Simulation summary

1. an isolated pair of neutral Be and Os atoms, lowest electronic state found, the interaction energy over the bare nuclei's repulsion: scalar-relativistic r²SCAN (remark: not checked against measurements; lacks spin-orbit coupling, which matters here) screening function (1.3 Å apart) 0.00222, screening function (1.4 Å apart) 0.00113, screening function (1.5 Å apart) 0.000340, screening function (1.6 Å apart) -0.000216, screening function (1.8 Å apart) -0.000846
2. free pair of neutral beryllium and cesium atoms, lowest electronic state found, the interaction energy over the bare nuclei's repulsion: scalar-relativistic r²SCAN (remark: not checked against measurements) screening function (0.4 Å apart) 0.114, screening function (0.45 Å apart) 0.0965, screening function (0.5 Å apart) 0.0818, screening function (0.6 Å apart) 0.0586, screening function (0.7 Å apart) 0.0426, screening function (0.8 Å apart) 0.0319